stannite copper manganese tin sulfide (I-42m, no. 121), +1.5% biaxial strain in the (100) plane, other dimensions held; DFT-PBE; average nearest-neighbour interatomic distance: 2.373 angstrom; min. Cu–1NN distance: 2.344 angstrom; d_max from Cu to its first coordination shell: 2.347 angstrom
MnGaAlTe4, sheet; DFT-PBE; average nearest-neighbour interatomic distance: 2.677 angstrom; height difference Δz between the highest and lowest atoms: 10.71 angstrom; lattice constant a: 4.204 angstrom; average first-shell bond length around the Te site: 2.719 angstrom